| formula | space group | system | functional | remark | result |
|---|---|---|---|---|---|
| antifluorite dimagnesium carbide | - | - | vdW-DF-cx | without LO-TO splitting | highest phonon wavenumber at q = 0 (without LO–TO splitting) 399 cm⁻¹ |
| BaAu2Ga | R-3m | - | PBEsol | - | compression modulus 59 GPa |
| Cd2Be2S3Se | R3m, rhombohedral | -0.5% uniaxial strain along [1-100] | r2SCAN | - | ε(0) 9 |
| RhPtO2 | R-3m | - | r2SCAN+rVV10 | - | calculated band-gap energy 0.0 eV |